HSE06-D3(BJ)//r²SCAN+rVV10 with a ωB97M-V cluster correction predicts that the reaction O-H* + GeH4 → O-GeH3* + H2 (first ligand exchange) on α-cristobalite SiO$_2$(101) with a single-silanol density of 4.9 nm⁻² (simulation box cross-sectional area: 1.63 nm2) (remark: r2SCAN+rVV10 missed its lab check on barriers) has an E$_{act}$ (adsorbed reactants → TS) of 2.15 eV, a ΔE‡ relative to separated reactants of 1.89 eV, an E$_a$,rev (from adsorbed products) of 2.22 eV and an overall barrier height including desorption, max(E$_j$ − E$_i$) over all states i and later states j of 2.15 eV.